Computed values

According to PET-OMAD-S (machine-learned potential), galena (lead sulfide) (No. 225) ((001)-plane biaxial strain: -1.5%) has a strain energy of 5.579 meV atom⁻¹ and a mean in-plane stress σ$_{∥}$ (positive = tensile) of -2.404 GPa.
According to PET-OMAD-S (machine-learned potential), AlIn$_{2}$PSb$_{2}$ (No. 119) has a volume per atom of 29.5 Å³ per atom.
At the r²SCAN level, Pt (platinum) (-1.6% uniaxial deformation along [110]) shows an electrical resistivity at 300 K of 10.1 μΩ cm. Experiment gives unstrained Pt (Fm-3m) a resistivity of 10.5 μΩ cm (bulk).
At the PBE0@PBE level, antifluorite sodium telluride shows a computed minimum direct energy gap of 3.514 eV.